First-principles data

Q: What does r2SCAN meta-GGA give for BaSr2(BO3)2 (space group C2/m)?
A: The formation enthalpy is -2.99 eV/atom.